r2SCAN meta-GGA predicts that PtYSi (I4_1md) has a V/N of 20 Å3/atom.